Calculated properties

low-density amorphous InGaZnO4 (4.75 g/cm³), O atom (bonded to 2 In and 1 Ga; to 1 In, 1 Ga and 1 Zn without the defect; 3.63 Å from the defect) at an O vacancy (charge +2; the missing O was bonded to 2 In and 1 Ga; nearest metals Ga at 2.0 Å, In at 2.4 Å, Zn at 2.8 Å, Ga at 2.8 Å and In at 2.8 Å) | HSE06 on r²SCAN geometries (remark: such values missed their lab check; a learned potential made the glass; includes a lasting rearrangement of the glass) | oxygen-17 quadrupolar coupling C_Q 5.18 MHz